First-principles data

| compound | system | method | remark | Γ→Z conduction valley energy at fraction 0.21 relative to the conduction band edge (undoped host) [eV] | doping-induced change in the energy of the conduction valley at 0.21 of the way along Γ→Z relative to the CBM [eV] | energy of the R-point conduction-band valley above the conduction-band minimum (undoped host) [eV] | change on doping in the energy of the conduction valley at R relative to the band edge [eV] |
|---|---|---|---|---|---|---|---|
| Si-substituted InAlP$_2$ (P-4m2, 12.5% of the Al sublattice, dopant concentration 1.4×10²¹ cm⁻³) | ordered alloy phase, periodic dopants in the neutral charge state, undoped r2SCAN lattice vectors, spin-orbit effects omitted | HSE06 on r²SCAN geometries | not checked against measurements | 0.135 | -0.054 | 0.323 | 0.005 |
| Be-substituted InAlP$_2$ (P-4m2, 12.5% of the Al sublattice, dopant concentration 1.4×10²¹ cm⁻³) | ordered alloy phase, periodic dopants in the neutral charge state, undoped r2SCAN lattice vectors, spin-orbit effects omitted | HSE06 on r²SCAN geometries | not checked against measurements | 0.135 | -0.023 | 0.323 | -0.065 |
| InAlP2 (P-4m2) with O on 1.56% of the P sites (3.4×10²⁰ cm⁻³) | ordered alloy, periodic array of neutral dopants, at the undoped r2SCAN lattice, no spin-orbit coupling | TASK on r²SCAN geometries | not checked against measurements | 0.113 | -0.008 | 0.117 | 0.026 |